First-principles data

Compound & Space group & System & Theory & Calculated VBM–CBM gap [eV] \\
\hline
TiMoSe2Te2 & P3m1 & +1.6% biaxial strain in the (0001) plane & r2SCAN meta-GGA & 0.0 \\